We ran optB88-vdW//rev-vdW-DF2 on C2H5 adsorbed on the (110) face of molybdenum with an existing adlayer of 2.3 acac/nm² (1.75 nm² cell, acac: acetylacetonate) (remark: the same calculation in rev-vdW-DF2 missed its lab check on clean surfaces; the layer has a lower arrangement that the search missed; the clean surface's cell may differ in width) and found that its change in adsorption energy from the clean surface (positive if weaker) is 0.38 eV. When the reaction intermediate for cleavage of the Ga–O bond in GaCl2(H2O)-OGa(OH)2(H2O) (Ga2O3 cluster model) by HCl in aqueous solution (3 further explicit waters, etchant at 1 mol/L, its parts already together, a path on which the metal first binds the new group; at this point: with the bond whole and a new group other than water on the metal) is calculated with B3LYP-D4/C-PCM, the Ga-O distance (bond to the leaving group) is 1.889 Å.